DFT results

At the AFQMC on cohesion (against r²SCAN) level, cubic perovskite MgSnO₃ shows an auxiliary-field quantum Monte Carlo correction to the cohesive energy of -0.01 eV atom⁻¹.
At the AFQMC on cohesion (against r²SCAN) level, CaAlSiH (P3m1, no. 156) shows an auxiliary-field quantum Monte Carlo correction to the cohesive energy of -0.10 eV atom⁻¹.
At the AFQMC on cohesion (against r²SCAN+rVV10) level, LiZn2InSe4 (I-42m) shows an auxiliary-field quantum Monte Carlo correction to the cohesive energy of -0.10 eV atom⁻¹.
At the AFQMC on cohesion (against r²SCAN) level, Ba₃Bi₂O₈ (R3̄m, no. 166) shows an auxiliary-field quantum Monte Carlo correction to the cohesive energy of -0.04 eV atom⁻¹.
According to AFQMC on cohesion (against r²SCAN), SiF4 (F-43m) has an auxiliary-field quantum Monte Carlo correction to the cohesive energy of 0.02 eV atom⁻¹.
At the AFQMC on cohesion (against r²SCAN) level, MgZrN₂ (I4₁/amd, no. 141) shows an auxiliary-field quantum Monte Carlo correction to the cohesive energy of 0.07 eV atom⁻¹.
At the AFQMC on cohesion (against r²SCAN) level, NaBeP (P6₃/mmc, no. 194) shows an auxiliary-field quantum Monte Carlo correction to the cohesive energy of -0.06 eV atom⁻¹.
At the AFQMC on cohesion (against r²SCAN) level, SrCa(O2)2 (C2) shows an auxiliary-field quantum Monte Carlo correction to the cohesive energy of -0.13 eV atom⁻¹.